Calculated properties

| formula | symmetry | functional | mixing enthalpy with respect to Cmc21 Ge2N2O and Cmc21 Si2N2O [meV/atom] |
|---|---|---|---|
| GeN2OSi | Cc, #9 | MACE-MPA-0+D3(BJ) (machine-learned potential) | 2.239 |